When ordered Na₀.₇₅Rb₀.₂₅F (Cmmm) (Imma chemical order, 42% hetero-pairs) is calculated with PBE+D3, the formation energy is -2.72 eV per atom.

When Zn₃InGaO₆ (R3m) is calculated with DFT-PBEsol, the formation energy is -1.62 eV per atom.

When Cs2Ga2Br3F3 (R3m) is calculated with WC (remark: doubtful: it includes the strain energy of another functional's geometry), the formation energy is -1.96 eV per atom.

We ran MACE-MPA-0 (machine-learned potential) on ordered Co₂Hf₀.₅Zr₀.₅Si₂ (C2/m) and found that its formation energy is -0.79 eV per atom.

We ran DFT (LDA) on Al3SbAs2 (P3m1) (remark: doubtful: it includes the strain energy of another functional's geometry) and found that its formation energy is -0.32 eV per atom.

We ran PET-OMAD-S (machine-learned potential) on ordered Sn₂Al₀.₅In₀.₅N (P-6m2) and found that its formation energy is 0.27 eV per atom.

When Ti₅W₃C₄ (R3m) is calculated with vdW-DF-cx (remark: doubtful: it includes the strain energy of another functional's geometry), the formation energy is -0.47 eV per atom.

When Y₃AlN₄ (Cmmm) (Imma atomic arrangement) is calculated with WC (remark: doubtful: it includes the strain energy of another functional's geometry), the formation energy is -1.77 eV per atom.

When KNiZr₂F₁₁ (P-1) is calculated with PBE+U, the formation energy is -3.64 eV per atom.

We ran PBE+U on Cr₃AsF₁₂ (Im-3m) and found that its formation energy is -2.84 eV per atom.

We ran rev-vdW-DF2 on ReTe₂ (R3m) (remark: doubtful) and found that its formation energy is 0.21 eV per atom.

We ran PET-OMAD-S (machine-learned potential) on CaZrCd₄Sb₄ (P2/m) (remark: doubtful: it relaxed to a cell whose proportions differ from the given one's by over 8%) and found that its formation energy is -0.23 eV per atom.

When cubic PbTiO3 (Pm-3m) (started as Pm-3m) is calculated with DFT-PBE, the formation energy is -2.25 eV per atom. When PbTiO3 (distorted CaTiO3 type, P4mm) is measured, the formation enthalpy is -286.5 kcal/mol (298 K).

When SrCd (Pm-3m) is calculated with MACE-MPA-0 (machine-learned potential), the formation energy is -0.34 eV per atom.

We ran DFT (LDA) on Ga₂Te₃ (R-3m) and found that its formation energy is -0.21 eV per atom. As measured, Ga2Te3 (F-43m) has a formation enthalpy of -199 kJ/mol (298 K, calorimetry).

When ordered In₀.₅Al₀.₅P₀.₅As₀.₅ (P3m1) is calculated with SCAN (remark: doubtful: it includes the strain energy of another functional's geometry), the formation energy is -0.45 eV per atom.